Calculated properties

At the RPBE on r2SCAN geometries level, Mo_W in a-Ni55W45 (averaged over the different sites) (remark: the same calculation in r2SCAN missed its lab check; a learned potential made the glass; only 1 site gave a value; sites were chosen for an easy hop of the host's atom) shows a difference in vacancy-mediated diffusion activation energy from W self-diffusion, taken as barrier difference less vacancy binding energy of -0.04 eV.
At the r2SCAN meta-GGA level, Ta_W in a-W4N (averaged over the different sites) (remark: not checked against measurements; a learned potential made the glass; only 1 site gave a value; sites were chosen for an easy hop of the host's atom) shows a difference in vacancy-mediated diffusion activation energy from W self-diffusion, taken as barrier difference less vacancy binding energy of -0.79 eV.
At the RPBE on r2SCAN geometries level, Ag_W in a-WN (averaged over the different sites) (remark: not checked against measurements; a learned potential made the glass; some hops differ from the host atom's; only 2 sites gave a value; sites were chosen for an easy hop of the host's atom) shows a difference in vacancy-mediated diffusion activation energy from W self-diffusion, taken as barrier difference less vacancy binding energy of -1.03 eV.
At the RPBE on r2SCAN geometries level, Ag_W in a-WSi2 (averaged over the different sites) (remark: not checked against measurements; a learned potential made the glass; other atoms move most in some hops; some hops end in hardly any well; some hops differ from the host atom's; sites were chosen for an easy hop of the host's atom) shows a difference in vacancy-mediated diffusion activation energy from W self-diffusion, taken as barrier difference less vacancy binding energy of -1.88 eV.
At the RPBE on r2SCAN geometries level, Ag_W in a-W36Si14N50 (averaged over the different sites) (remark: not checked against measurements; a learned potential made the glass; some hops end in hardly any well; some hops differ from the host atom's; only 1 site gave a value; sites were chosen for an easy hop of the host's atom) shows a difference in vacancy-mediated diffusion activation energy from W self-diffusion, taken as barrier difference less vacancy binding energy of -1.07 eV.
At the PBEsol on r2SCAN geometries level, Pt_W in a-W2N (averaged over the different sites) (remark: not checked against measurements; a learned potential made the glass; some hops end in hardly any well; some hops differ from the host atom's; sites were chosen for an easy hop of the host's atom) shows a difference in vacancy-mediated diffusion activation energy from W self-diffusion, taken as barrier difference less vacancy binding energy of -0.59 eV.